Relaxed structures from a DFT study of Pt(MeCp)Me3 adsorbed on fluorinated bixbyite In2O3(111), with 3.4 bridging F per nm²

They can include metastable forms and reference structures, such as a clean host or a free molecule. Learned potentials proposed many of the starting structures, and made any amorphous part.

A slab (C9F12H16In48O66Pt), relaxed in r2SCAN+rVV10 with the first 43 atoms held:
152
Lattice="14.3236 0 0 -7.1618 12.4046 0 0 0 30" pbc="T T F"
F 4.151 0.143 5.001
F 12.12 3.526 5
F 5.206 8.733 5
F -0.077 6.39 5.285
F 1.662 9.144 5.285
F -1.592 9.274 5.285
O 3.451 6.006 5.653
O -3.689 6.41 5.653
O 0.231 12.391 5.653
O 8.844 3.03 5.839
O 5.36 3.228 5.839
O 7.274 6.145 5.839
O 10.521 0.148 5.889
O 2.026 3.216 5.889
O 8.93 9.039 5.889
In -1.907 5.341 6.19
In 3.485 8.084 6.189
In -1.586 11.382 6.19
In 3.672 1.929 6.34
In 7.034 1.99 6.258
In 10.812 2.217 6.339
In 9.079 5.097 6.258
In 5.365 5.315 6.258
In 6.994 8.256 6.339
In -0.003 8.269 6.433
In 1.715 5.209 6.535
In -3.512 8.311 6.535
In 1.789 11.287 6.535
In 0.351 2.24 6.654
In -5.401 10.977 6.654
In 5.042 11.591 6.654
O 1.878 0.639 6.799
O 12.827 1.309 6.797
O 6.772 10.455 6.797
O -0.246 4.362 7.107
O 3.502 10.012 7.106
O -3.265 10.432 7.107
O 5.278 0.785 7.202
O 11.001 4.179 7.202
O 5.2 7.438 7.201
O -1.668 7.31 7.318
O 1.661 7.307 7.317
O -0.001 10.191 7.318
O 7.312 2.248 8.326
O 5.451 4.942 8.326
O 8.713 5.207 8.325
O 10.555 1.844 8.535
O 3.479 2.34 8.535
O 7.445 8.219 8.535
O 1.935 4.876 8.708
O -3.914 8.293 8.708
O 1.97 11.642 8.708
O 0.294 2.025 8.835
O -5.56 11.134 8.837
O 5.257 11.648 8.836
In 2.058 0.866 9.148
In 5.418 1.288 9.206
In 12.541 1.352 9.151
In 10.492 4.045 9.205
In 5.571 7.064 9.203
In 6.878 10.185 9.153
In -0.001 4.146 9.314
In -3.573 10.33 9.323
In 3.567 10.33 9.321
In 7.159 4.132 9.365
In 8.757 1.203 9.457
In 3.823 4.216 9.46
In 1.785 6.927 9.474
In 8.897 6.98 9.458
In -2.067 7.404 9.473
In 0.27 10.485 9.476
O -0.304 6.248 9.783
O 1.894 9.028 9.808
O -1.605 9.546 9.808
O -1.926 3.396 9.931
O 5.182 9.037 9.932
O -3.266 12.375 9.927
O 6.881 0.057 10.115
O 10.825 5.926 10.113
O 3.775 6.417 10.115
O 5.598 3.04 10.382
O 8.883 3.324 10.378
O 6.996 6.03 10.379
O 1.661 0.969 11.296
O 12.659 0.962 11.297
O 7.161 10.479 11.299
O 9.13 0.846 11.462
O 0.253 3.944 11.527
O 3.331 4.075 11.465
O 9.017 7.481 11.462
O -3.885 10.215 11.536
O 3.626 10.651 11.529
O 1.511 6.953 11.766
O -1.913 7.618 11.761
O 0.377 10.233 11.813
In -0.354 6.066 11.975
In 2.085 9.078 12.023
In -1.75 9.673 12.029
In -1.704 3.07 12.094
In 5.354 9.393 12.095
In -3.668 12.354 12.086
In 0 0 12.166
In 7.334 0.017 12.294
In 3.519 6.05 12.294
In 10.634 6.334 12.294
In 10.857 0.186 12.429
In 1.894 2.927 12.439
In 8.735 9.3 12.436
In 8.963 2.953 12.455
In 5.239 3.159 12.459
In 7.279 6.282 12.456
O -1.781 11.651 12.723
O -2.025 5.062 12.755
O 3.789 8.12 12.769
O 7.057 2.11 12.884
O 8.958 5.049 12.876
O 5.468 5.23 12.876
O 3.661 1.844 13.016
O 10.897 2.263 13.003
O 6.915 8.305 13.01
F 0.064 1.887 13.333
F -5.57 11.412 13.337
F 5.505 11.523 13.336
F 2.014 11.927 13.648
F 2.188 4.768 13.654
F -4.157 8.126 13.658
H -1.288 6.56 14.5
H 1.402 6.72 14.59
C -0.701 7.461 14.636
C 0.714 7.547 14.702
C -1.239 8.781 14.863
H -2.293 9.016 14.936
H -0.976 11.62 14.872
C 1.061 8.917 14.976
H 2.06 9.307 15.117
C -0.148 9.668 15.111
C -0.26 11.101 15.514
H 0.706 11.597 15.457
H -0.633 11.187 16.537
Pt -0.121 7.96 16.815
H 1.446 5.958 17.354
H -2.51 7.15 17.42
H -1.367 5.784 17.549
C -1.532 6.835 17.787
C 1.248 6.884 17.896
H 2.162 7.474 17.976
H 0.583 9.964 18.307
C -0.198 9.212 18.434
H -1.179 9.692 18.447
H 0.876 6.65 18.891
H -1.486 6.976 18.866
H -0.043 8.691 19.378

A slab (C9F12H16In48O66Pt), relaxed in r2SCAN+rVV10 with the first 43 atoms held:
152
Lattice="14.3236 0 0 -7.1618 12.4046 0 0 0 30" pbc="T T F"
F 4.151 0.143 5.001
F 12.12 3.526 5
F 5.206 8.733 5
F -0.077 6.39 5.285
F 1.662 9.144 5.285
F -1.592 9.274 5.285
O 3.451 6.006 5.653
O -3.689 6.41 5.653
O 0.231 12.391 5.653
O 8.844 3.03 5.839
O 5.36 3.228 5.839
O 7.274 6.145 5.839
O 10.521 0.148 5.889
O 2.026 3.216 5.889
O 8.93 9.039 5.889
In -1.907 5.341 6.19
In 3.485 8.084 6.189
In -1.586 11.382 6.19
In 3.672 1.929 6.34
In 7.034 1.99 6.258
In 10.812 2.217 6.339
In 9.079 5.097 6.258
In 5.365 5.315 6.258
In 6.994 8.256 6.339
In -0.003 8.269 6.433
In 1.715 5.209 6.535
In -3.512 8.311 6.535
In 1.789 11.287 6.535
In 0.351 2.24 6.654
In -5.401 10.977 6.654
In 5.042 11.591 6.654
O 1.878 0.639 6.799
O 12.827 1.309 6.797
O 6.772 10.455 6.797
O -0.246 4.362 7.107
O 3.502 10.012 7.106
O -3.265 10.432 7.107
O 5.278 0.785 7.202
O 11.001 4.179 7.202
O 5.2 7.438 7.201
O -1.668 7.31 7.318
O 1.661 7.307 7.317
O -0.001 10.191 7.318
O 7.311 2.252 8.325
O 5.448 4.945 8.326
O 8.712 5.209 8.325
O 10.553 1.844 8.535
O 3.478 2.338 8.536
O 7.445 8.218 8.534
O 1.932 4.874 8.708
O -3.91 8.288 8.708
O 1.973 11.645 8.708
O 0.294 2.025 8.837
O -5.559 11.134 8.835
O 5.257 11.649 8.836
In 6.879 10.186 9.147
In 2.058 0.864 9.15
In 5.416 1.291 9.205
In 12.54 1.352 9.153
In 10.49 4.044 9.203
In 5.564 7.065 9.205
In -0.003 4.148 9.322
In -3.574 10.328 9.315
In 3.568 10.331 9.321
In 7.157 4.135 9.365
In 8.755 1.205 9.458
In 3.821 4.216 9.457
In 1.779 6.924 9.476
In 8.897 6.982 9.458
In -2.06 7.393 9.475
In 0.279 10.489 9.472
O -0.294 6.248 9.808
O 1.903 9.02 9.805
O -1.602 9.541 9.785
O -1.93 3.395 9.932
O 5.184 9.042 9.926
O -3.262 12.371 9.93
O 6.878 0.063 10.114
O 10.826 5.923 10.113
O 3.766 6.415 10.116
O 5.595 3.046 10.379
O 8.881 3.327 10.379
O 6.991 6.033 10.381
O 1.661 0.958 11.296
O 12.653 0.961 11.299
O 7.166 10.479 11.295
O 9.127 0.851 11.463
O 0.245 3.937 11.531
O 3.325 4.072 11.461
O 9.02 7.479 11.463
O -3.876 10.21 11.529
O 3.623 10.66 11.533
O 1.508 6.96 11.812
O -1.903 7.615 11.763
O 0.388 10.247 11.766
In -0.348 6.059 12.025
In 2.088 9.081 12.023
In -1.735 9.675 11.979
In -1.709 3.068 12.095
In 5.367 9.402 12.086
In -3.655 12.343 12.093
In 7.158 12.402 12.166
In 7.327 0.024 12.296
In 3.505 6.043 12.294
In 10.635 6.327 12.291
In 10.844 0.187 12.436
In 1.89 2.907 12.429
In 8.745 9.298 12.438
In 8.958 2.956 12.456
In 5.234 3.163 12.455
In 7.273 6.285 12.458
O 3.813 8.121 12.725
O -2.031 5.06 12.768
O -1.77 11.626 12.753
O 7.051 2.119 12.876
O 8.952 5.051 12.875
O 5.455 5.235 12.883
O 3.668 1.834 13.004
O 10.892 2.26 13.01
O 6.923 8.309 13.014
F 0.061 1.873 13.336
F -5.565 11.402 13.333
F 5.501 11.518 13.336
F 2.159 4.696 13.648
F -4.139 8.12 13.655
F 1.952 11.936 13.658
H -0.927 10.229 14.538
H -2.094 7.8 14.567
C -1.037 7.995 14.689
C -0.426 9.276 14.657
C -0.011 7.02 14.946
H 3.339 7.472 14.863
C 0.986 9.099 14.895
H 1.706 9.904 14.981
H -0.156 5.955 15.067
C 1.232 7.712 15.109
H 2.493 6.02 15.45
C 2.537 7.105 15.508
H 2.798 7.387 16.53
Pt -0.293 8.462 16.819
H -2.827 8.151 17.302
H 0.24 10.896 17.548
H -1.523 10.621 17.628
C -1.944 7.805 17.84
H -1.922 6.715 17.861
C -0.543 10.206 17.867
H 1.061 6.772 18.25
C 0.793 7.815 18.431
H 1.697 8.424 18.502
H -1.965 8.19 18.858
H -0.47 10.045 18.941
H 0.241 7.886 19.367

A slab (C9F12H16In48O66Pt), relaxed in r2SCAN+rVV10 with the first 43 atoms held:
152
Lattice="14.3236 0 0 -7.1618 12.4046 0 0 0 30" pbc="T T F"
F 4.151 0.143 5.001
F 12.12 3.526 5
F 5.206 8.733 5
F -0.077 6.39 5.285
F 1.662 9.144 5.285
F -1.592 9.274 5.285
O 3.451 6.006 5.653
O -3.689 6.41 5.653
O 0.231 12.391 5.653
O 8.844 3.03 5.839
O 5.36 3.228 5.839
O 7.274 6.145 5.839
O 10.521 0.148 5.889
O 2.026 3.216 5.889
O 8.93 9.039 5.889
In -1.907 5.341 6.19
In 3.485 8.084 6.189
In -1.586 11.382 6.19
In 3.672 1.929 6.34
In 7.034 1.99 6.258
In 10.812 2.217 6.339
In 9.079 5.097 6.258
In 5.365 5.315 6.258
In 6.994 8.256 6.339
In -0.003 8.269 6.433
In 1.715 5.209 6.535
In -3.512 8.311 6.535
In 1.789 11.287 6.535
In 0.351 2.24 6.654
In -5.401 10.977 6.654
In 5.042 11.591 6.654
O 1.878 0.639 6.799
O 12.827 1.309 6.797
O 6.772 10.455 6.797
O -0.246 4.362 7.107
O 3.502 10.012 7.106
O -3.265 10.432 7.107
O 5.278 0.785 7.202
O 11.001 4.179 7.202
O 5.2 7.438 7.201
O -1.668 7.31 7.318
O 1.661 7.307 7.317
O -0.001 10.191 7.318
O 7.314 2.255 8.324
O 5.454 4.944 8.325
O 8.718 5.212 8.327
O 10.556 1.846 8.534
O 3.478 2.339 8.536
O 7.445 8.22 8.536
O 1.933 4.873 8.708
O -3.914 8.29 8.707
O 1.974 11.642 8.709
O 0.294 2.022 8.836
O -5.561 11.136 8.837
O 5.254 11.646 8.838
In 2.059 0.865 9.155
In 5.416 1.294 9.204
In 12.54 1.349 9.151
In 10.495 4.05 9.206
In 5.568 7.065 9.204
In 6.877 10.186 9.153
In 0.001 4.142 9.315
In -3.578 10.331 9.315
In 3.564 10.326 9.329
In 7.162 4.136 9.366
In 8.757 1.206 9.454
In 3.825 4.216 9.456
In 1.786 6.924 9.475
In 8.897 6.984 9.462
In -2.063 7.399 9.469
In 0.279 10.488 9.474
O -0.302 6.245 9.789
O 1.904 9.015 9.812
O -1.609 9.537 9.783
O -1.925 3.394 9.931
O 5.183 9.039 9.931
O -3.261 12.373 9.934
O 6.878 0.068 10.108
O 10.834 5.932 10.12
O 3.772 6.41 10.113
O 5.599 3.046 10.378
O 8.887 3.33 10.379
O 6.998 6.035 10.381
O 1.663 0.961 11.302
O 12.656 0.958 11.297
O 7.161 10.477 11.302
O 9.135 0.851 11.457
O 0.254 3.933 11.531
O 3.329 4.068 11.46
O 9.026 7.484 11.466
O -3.879 10.214 11.528
O 3.619 10.646 11.55
O 0.378 10.257 11.743
O 1.504 6.941 11.792
O -1.884 7.623 11.794
In -0.353 6.048 11.981
In 2.071 9.065 12.044
In -1.741 9.685 11.976
In -1.705 3.057 12.09
In 5.359 9.384 12.094
In -3.656 12.346 12.098
In 7.159 12.401 12.169
In 7.327 0.027 12.285
In 3.519 6.039 12.296
In 10.642 6.343 12.303
In 10.844 0.181 12.438
In 1.9 2.916 12.439
In 8.743 9.3 12.443
In 8.966 2.957 12.455
In 5.241 3.161 12.455
In 7.282 6.282 12.46
O -2.03 5.055 12.743
O 3.81 8.1 12.743
O -1.77 11.627 12.764
O 7.058 2.118 12.872
O 8.964 5.053 12.879
O 5.472 5.227 12.878
O 3.671 1.837 13.011
O 10.897 2.256 13.012
O 6.927 8.305 13.018
F 0.064 1.881 13.338
F -5.563 11.405 13.337
F 5.501 11.531 13.344
F 2.225 4.728 13.668
F -4.129 8.131 13.657
F 1.94 11.949 13.66
H -0.578 10.343 14.532
C 1.243 9.03 14.634
H 2.046 9.759 14.604
C -0.158 9.354 14.661
H -0.965 5.232 14.78
C -0.889 8.174 14.948
C 1.347 7.633 14.963
H -1.967 8.094 15.01
C 0.051 7.092 15.139
H 2.268 7.076 15.061
C -0.285 5.683 15.51
H 0.619 5.078 15.564
H -0.798 5.643 16.474
Pt 0.423 8.749 16.827
H 0.561 11.315 17.181
H 2.789 9.336 17.743
C 0.012 10.545 17.726
H -1.06 10.733 17.653
H 2.425 7.616 18.055
H -1.668 7.831 18.061
C 2.032 8.633 18.093
C -0.621 7.888 18.363
H -0.222 6.885 18.525
H 0.312 10.557 18.772
H 1.76 8.875 19.118
H -0.541 8.462 19.285

A slab (C9F12H16In48O66Pt), relaxed in r2SCAN+rVV10 with the first 43 atoms held:
152
Lattice="14.3236 0 0 -7.1618 12.4046 0 0 0 30" pbc="T T F"
F 4.151 0.143 5.001
F 12.12 3.526 5
F 5.206 8.733 5
F -0.077 6.39 5.285
F 1.662 9.144 5.285
F -1.592 9.274 5.285
O 3.451 6.006 5.653
O -3.689 6.41 5.653
O 0.231 12.391 5.653
O 8.844 3.03 5.839
O 5.36 3.228 5.839
O 7.274 6.145 5.839
O 10.521 0.148 5.889
O 2.026 3.216 5.889
O 8.93 9.039 5.889
In -1.907 5.341 6.19
In 3.485 8.084 6.189
In -1.586 11.382 6.19
In 3.672 1.929 6.34
In 7.034 1.99 6.258
In 10.812 2.217 6.339
In 9.079 5.097 6.258
In 5.365 5.315 6.258
In 6.994 8.256 6.339
In -0.003 8.269 6.433
In 1.715 5.209 6.535
In -3.512 8.311 6.535
In 1.789 11.287 6.535
In 0.351 2.24 6.654
In -5.401 10.977 6.654
In 5.042 11.591 6.654
O 1.878 0.639 6.799
O 12.827 1.309 6.797
O 6.772 10.455 6.797
O -0.246 4.362 7.107
O 3.502 10.012 7.106
O -3.265 10.432 7.107
O 5.278 0.785 7.202
O 11.001 4.179 7.202
O 5.2 7.438 7.201
O -1.668 7.31 7.318
O 1.661 7.307 7.317
O -0.001 10.191 7.318
O 7.314 2.254 8.324
O 5.449 4.946 8.326
O 8.714 5.209 8.325
O 10.556 1.845 8.536
O 3.478 2.338 8.534
O 7.442 8.22 8.535
O 1.932 4.871 8.707
O -3.913 8.293 8.707
O 1.972 11.643 8.708
O 0.294 2.023 8.837
O -5.558 11.132 8.838
O 5.258 11.648 8.837
In 2.059 0.863 9.151
In 5.416 1.293 9.204
In 12.54 1.35 9.154
In 10.494 4.048 9.205
In 5.564 7.066 9.205
In 6.879 10.186 9.154
In -0.002 4.142 9.318
In -3.571 10.329 9.326
In 3.568 10.331 9.317
In 7.16 4.135 9.365
In 8.757 1.206 9.458
In 3.824 4.216 9.456
In 1.778 6.917 9.471
In 8.896 6.984 9.455
In -2.064 7.403 9.473
In 0.271 10.491 9.474
O -0.304 6.242 9.79
O 1.9 9.015 9.79
O -1.604 9.54 9.806
O -1.926 3.394 9.934
O 5.18 9.039 9.934
O -3.262 12.373 9.929
O 6.881 0.068 10.109
O 10.826 5.93 10.111
O 3.766 6.42 10.12
O 5.598 3.045 10.378
O 8.886 3.329 10.379
O 6.994 6.033 10.377
O 1.663 0.961 11.298
O 12.653 0.96 11.302
O 7.158 10.481 11.3
O 9.131 0.852 11.464
O 0.252 3.939 11.54
O 3.327 4.072 11.454
O 9.017 7.488 11.458
O -3.872 10.214 11.544
O 3.62 10.653 11.53
O 1.491 6.947 11.797
O -1.905 7.613 11.774
O 0.394 10.25 11.761
In -0.371 6.053 11.989
In 2.084 9.066 11.985
In -1.727 9.672 12.027
In -1.709 3.061 12.097
In 5.35 9.393 12.098
In -3.653 12.35 12.091
In 14.321 -0.001 12.169
In 7.326 0.033 12.291
In 3.511 6.045 12.302
In 10.632 6.34 12.293
In 10.842 0.181 12.441
In 1.901 2.915 12.431
In 8.735 9.304 12.438
In 8.965 2.961 12.457
In 5.238 3.166 12.456
In 7.277 6.287 12.454
O -2.044 5.052 12.745
O -1.764 11.652 12.743
O 3.779 8.121 12.764
O 7.058 2.127 12.876
O 8.957 5.056 12.877
O 5.465 5.236 12.873
O 3.669 1.841 13.009
O 10.893 2.254 13.019
O 6.912 8.307 13.008
F 0.066 1.882 13.339
F -5.575 11.407 13.34
F 5.494 11.522 13.338
F 2.254 4.737 13.664
F -4.184 8.122 13.665
F 1.945 11.923 13.657
H 1.111 10.024 14.559
H 0.29 4.945 14.695
C 0.481 9.147 14.669
C -0.956 9.16 14.674
H -1.578 10.047 14.651
C 0.915 7.819 14.922
H 1.941 7.483 14.969
C -1.385 7.82 14.97
C -0.25 6.985 15.105
H -2.416 7.512 15.067
C -0.255 5.527 15.441
H -1.274 5.15 15.507
H 0.255 5.343 16.389
Pt -0.191 8.635 16.839
H 0.404 11.127 17.263
H 1.794 10.096 17.697
H -2.273 9.858 17.821
C 0.714 10.217 17.779
H 1.564 7.125 18.014
H -2.439 8.095 18.044
C -1.76 8.945 18.123
C 0.582 7.474 18.338
H -0.087 6.624 18.489
H 0.433 10.282 18.828
H -1.425 9.044 19.155
H 0.685 8.024 19.272

A slab (C9F12H16In48O66Pt), relaxed in r2SCAN+rVV10 with the first 43 atoms held:
152
Lattice="14.3236 0 0 -7.1618 12.4046 0 0 0 30" pbc="T T F"
F 4.151 0.143 5.001
F 12.12 3.526 5
F 5.206 8.733 5
F -0.077 6.39 5.285
F 1.662 9.144 5.285
F -1.592 9.274 5.285
O 3.451 6.006 5.653
O -3.689 6.41 5.653
O 0.231 12.391 5.653
O 8.844 3.03 5.839
O 5.36 3.228 5.839
O 7.274 6.145 5.839
O 10.521 0.148 5.889
O 2.026 3.216 5.889
O 8.93 9.039 5.889
In -1.907 5.341 6.19
In 3.485 8.084 6.189
In -1.586 11.382 6.19
In 3.672 1.929 6.34
In 7.034 1.99 6.258
In 10.812 2.217 6.339
In 9.079 5.097 6.258
In 5.365 5.315 6.258
In 6.994 8.256 6.339
In -0.003 8.269 6.433
In 1.715 5.209 6.535
In -3.512 8.311 6.535
In 1.789 11.287 6.535
In 0.351 2.24 6.654
In -5.401 10.977 6.654
In 5.042 11.591 6.654
O 1.878 0.639 6.799
O 12.827 1.309 6.797
O 6.772 10.455 6.797
O -0.246 4.362 7.107
O 3.502 10.012 7.106
O -3.265 10.432 7.107
O 5.278 0.785 7.202
O 11.001 4.179 7.202
O 5.2 7.438 7.201
O -1.668 7.31 7.318
O 1.661 7.307 7.317
O -0.001 10.191 7.318
O 7.314 2.254 8.324
O 5.448 4.947 8.326
O 8.713 5.209 8.325
O 10.556 1.845 8.536
O 3.478 2.338 8.534
O 7.442 8.22 8.534
O 1.932 4.871 8.707
O -3.913 8.293 8.707
O 1.972 11.643 8.709
O 0.294 2.023 8.837
O -5.558 11.132 8.838
O 5.258 11.648 8.836
In 2.058 0.863 9.15
In 5.416 1.294 9.203
In 12.54 1.351 9.154
In 10.494 4.048 9.205
In 5.564 7.066 9.206
In 6.879 10.186 9.154
In -0.001 4.142 9.318
In -3.57 10.329 9.327
In 3.568 10.331 9.316
In 7.159 4.136 9.365
In 8.757 1.206 9.457
In 3.823 4.216 9.455
In 1.778 6.917 9.472
In 8.896 6.984 9.454
In -2.064 7.403 9.474
In 0.27 10.491 9.475
O -0.303 6.243 9.79
O 1.9 9.015 9.79
O -1.605 9.54 9.809
O -1.926 3.394 9.934
O 5.179 9.039 9.934
O -3.262 12.374 9.928
O 6.882 0.069 10.108
O 10.826 5.93 10.111
O 3.765 6.421 10.121
O 5.598 3.045 10.378
O 8.886 3.329 10.379
O 6.994 6.033 10.377
O 1.663 0.962 11.298
O 12.653 0.96 11.302
O 7.157 10.482 11.3
O 9.131 0.853 11.464
O 0.252 3.939 11.54
O 3.327 4.073 11.453
O 9.017 7.488 11.456
O -3.872 10.215 11.546
O 3.62 10.655 11.53
O 1.49 6.948 11.802
O -1.906 7.611 11.773
O 0.394 10.25 11.764
In -0.372 6.053 11.988
In 2.085 9.068 11.984
In -1.727 9.672 12.033
In -1.709 3.061 12.098
In 5.349 9.395 12.098
In -3.653 12.351 12.089
In 14.32 0 12.17
In 7.325 0.036 12.289
In 3.511 6.046 12.303
In 10.631 6.34 12.292
In 10.841 0.181 12.441
In 1.902 2.914 12.43
In 8.733 9.305 12.436
In 8.965 2.962 12.457
In 5.237 3.167 12.456
In 7.277 6.288 12.454
O -2.044 5.052 12.748
O -1.763 11.656 12.74
O 3.778 8.123 12.765
O 7.057 2.13 12.876
O 8.957 5.057 12.877
O 5.465 5.238 12.873
O 3.668 1.842 13.009
O 10.893 2.255 13.019
O 6.91 8.307 13.008
F 0.066 1.882 13.339
F -5.577 11.408 13.34
F 5.493 11.522 13.338
F 2.262 4.734 13.665
F -4.192 8.121 13.666
F 1.944 11.926 13.657
H 0.984 10.104 14.56
H 0.36 5.005 14.702
C -1.054 9.166 14.676
C 0.382 9.209 14.677
H -1.711 10.029 14.664
C 0.866 7.897 14.927
H 1.905 7.602 14.974
C -1.432 7.811 14.973
C -0.268 7.02 15.108
H -2.45 7.464 15.071
C -0.219 5.563 15.441
H -1.223 5.146 15.495
H 0.287 5.397 16.396
Pt -0.274 8.672 16.843
H 0.296 11.171 17.264
H 1.688 10.153 17.723
H -2.386 9.858 17.805
C 0.605 10.265 17.788
H 1.499 7.202 18.039
H -2.521 8.093 18.031
C -1.858 8.955 18.114
C 0.504 7.525 18.349
H -0.147 6.66 18.487
H 0.308 10.332 18.833
H -1.534 9.062 19.147
H 0.58 8.075 19.286

A slab (C9F12H16In48O66Pt), relaxed in r2SCAN+rVV10 with the first 43 atoms held:
152
Lattice="14.3236 0 0 -7.1618 12.4046 0 0 0 30" pbc="T T F"
F 4.151 0.143 5.001
F 12.12 3.526 5
F 5.206 8.733 5
F -0.077 6.39 5.285
F 1.662 9.144 5.285
F -1.592 9.274 5.285
O 3.451 6.006 5.653
O -3.689 6.41 5.653
O 0.231 12.391 5.653
O 8.844 3.03 5.839
O 5.36 3.228 5.839
O 7.274 6.145 5.839
O 10.521 0.148 5.889
O 2.026 3.216 5.889
O 8.93 9.039 5.889
In -1.907 5.341 6.19
In 3.485 8.084 6.189
In -1.586 11.382 6.19
In 3.672 1.929 6.34
In 7.034 1.99 6.258
In 10.812 2.217 6.339
In 9.079 5.097 6.258
In 5.365 5.315 6.258
In 6.994 8.256 6.339
In -0.003 8.269 6.433
In 1.715 5.209 6.535
In -3.512 8.311 6.535
In 1.789 11.287 6.535
In 0.351 2.24 6.654
In -5.401 10.977 6.654
In 5.042 11.591 6.654
O 1.878 0.639 6.799
O 12.827 1.309 6.797
O 6.772 10.455 6.797
O -0.246 4.362 7.107
O 3.502 10.012 7.106
O -3.265 10.432 7.107
O 5.278 0.785 7.202
O 11.001 4.179 7.202
O 5.2 7.438 7.201
O -1.668 7.31 7.318
O 1.661 7.307 7.317
O -0.001 10.191 7.318
O 7.311 2.247 8.326
O 5.451 4.942 8.325
O 8.71 5.208 8.324
O 10.555 1.844 8.534
O 3.479 2.336 8.535
O 7.444 8.22 8.536
O 1.931 4.871 8.707
O -3.912 8.292 8.709
O 1.973 11.644 8.707
O 0.295 2.027 8.838
O -5.559 11.135 8.837
O 5.258 11.649 8.837
In 2.058 0.865 9.155
In 5.418 1.287 9.206
In 12.542 1.353 9.15
In 10.491 4.045 9.203
In 5.566 7.065 9.204
In 6.879 10.186 9.153
In -0.003 4.149 9.327
In -3.575 10.33 9.317
In 3.571 10.334 9.318
In 7.158 4.134 9.365
In 8.757 1.205 9.456
In 3.823 4.214 9.454
In 1.778 6.917 9.473
In 8.896 6.982 9.457
In -2.064 7.394 9.475
In 0.278 10.488 9.472
O -0.302 6.247 9.808
O 1.902 9.022 9.79
O -1.6 9.544 9.79
O -1.928 3.394 9.929
O 5.181 9.041 9.934
O -3.261 12.372 9.935
O 6.876 0.052 10.122
O 10.819 5.926 10.109
O 3.771 6.412 10.111
O 5.598 3.042 10.377
O 8.883 3.327 10.378
O 6.993 6.033 10.379
O 1.663 0.959 11.3
O 12.655 0.961 11.298
O 7.161 10.479 11.301
O 9.129 0.846 11.454
O 0.247 3.945 11.545
O 3.326 4.066 11.457
O 9.015 7.483 11.464
O -3.88 10.214 11.53
O 3.62 10.655 11.54
O 1.518 6.949 11.773
O -1.916 7.622 11.763
O 0.395 10.223 11.8
In -0.355 6.074 12.03
In 2.101 9.058 11.989
In -1.737 9.677 11.984
In -1.712 3.068 12.09
In 5.361 9.396 12.097
In -3.653 12.342 12.099
In 14.321 -0.001 12.17
In 7.328 0.019 12.303
In 3.513 6.039 12.292
In 10.626 6.328 12.29
In 10.844 0.191 12.431
In 1.894 2.913 12.437
In 8.741 9.3 12.441
In 8.957 2.954 12.456
In 5.235 3.16 12.454
In 7.272 6.284 12.457
O -2.054 5.051 12.741
O 3.804 8.11 12.747
O -1.766 11.617 12.765
O 7.051 2.115 12.874
O 8.946 5.049 12.876
O 5.461 5.23 12.877
O 3.669 1.833 13.008
O 10.89 2.257 13.009
O 6.92 8.307 13.018
F 0.066 1.873 13.34
F -5.568 11.402 13.338
F 5.494 11.522 13.339
F 2.218 4.718 13.665
F -4.143 8.128 13.657
F 1.927 11.994 13.665
H -2.083 8.259 14.555
H -0.701 5.948 14.658
C -0.269 6.942 14.675
C -1.008 8.175 14.671
H 2.676 10.204 14.701
C -0.101 9.238 14.924
C 1.098 7.275 14.974
H -0.35 10.289 14.97
H 1.897 6.555 15.074
C 1.219 8.678 15.11
C 2.465 9.433 15.445
H 3.318 8.759 15.509
H 2.357 9.962 16.395
Pt -0.225 7.867 16.84
H -2.673 7.104 17.252
H -2.496 8.822 17.704
H -0.2 5.449 17.812
C -2.049 7.83 17.776
H 1.394 6.217 18.044
H 0.154 10.144 18.028
C 0.316 6.359 18.12
C 0.369 9.122 18.345
H 1.443 8.993 18.49
H -1.964 7.545 18.823
H 0.055 6.591 19.152
H -0.15 8.917 19.279
